DFT results

1. Pd4Ni (I4/m): PBEsol+DMFT theoretical band-gap energy 0.0 eV
2. lanthanum orthotantalate (LaTaO₄) (Cmc2₁), (1 1 0) slab, film thickness 7.6 Å: DFT-PBEsol electron affinity (EA) 1.9 eV